Q: What does HSE12s give for Ga1 Ni1 Pt2 (space group No. 123)?
A: The calculated band-gap energy is 0.0 eV.

Task: estimate the vdW-DF2 result for Y6InAgZn4 (space group I4/mmm).
Answer: mean atomic volume 25 Å³ per atom

Task: estimate the r2SCAN meta-GGA result for Ag1 Na1 Te1 (space group No. 194).
Answer: CBM effective mass 0.09 m₀

Task: estimate the r2SCAN50 result for Lu1 Na1 Se2 (space group No. 166).
Answer: calculated band-gap energy 5.2 eV